Compound; Functional; Length of the Zn-Br bond to the dissociating ligand before dissociation [Å]; Overall Wiberg-Mayer bond order between the leaving ligand and the rest of the complex; Inverse compliance constant of the breaking bond [N/m]; q_Bader(LG), reactant (LG = leaving group) [e]; Electronic dissociation energy to unrelaxed fragments [kJ/mol]
gas-phase reaction ZnMeBr → ZnMe + Br; PBE0-D3(BJ); 2.225; 0.46; 208; -0.55; 419